Computed values

Q: What does r2SCAN give for Ca₆Zn₅Al (Cmmm, No. 65)?
A: The Al-site Vzz is -0.25 ×10²¹ V/m², the Al quadrupolar asymmetry parameter ηQ is 0.58, the Al quadrupolar coupling constant CQ (absolute value) is 0.879 MHz and the maximum aluminum nuclear quadrupole resonance (NQR) frequency is 0.249 MHz.

Q: What does r2SCAN give for Ba₃WO₅I₂ (Cmcm, No. 63)?
A: The computed bandgap is 3.82 eV.

Task: estimate the r2SCAN result for PdP2O6 (C2/c).
Answer: minimum phosphorus–oxygen bond distance d_min 1.49 angstrom and minimum palladium–oxygen bond distance d_min 2.00 angstrom

Task: estimate the r2SCAN result for BaPdIn6 (P4/mmm).
Answer: barium 5p occupation number per atom 5.9, normalized first moment of the occupied Ba 5p projected density of states about EF -14.12 eV, palladium 4d occupation number per atom 9.3, normalized first moment of the occupied Pd 4d projected density of states about EF -3.23 eV, indium 5s occupation number per atom 1.1 and normalized first moment of the occupied In 5s projected density of states about EF -5.83 eV